Computed values

| Compound | Space group | System | Theory | Substitution energy [eV] |
|---|---|---|---|---|
| La<sub>2</sub>Co<sub>5</sub>B<sub>4</sub> | No. 69 | platinum on the cobalt site (site 1 of 3), 1 in 15 | r2SCAN+rVV10 | -0.90 |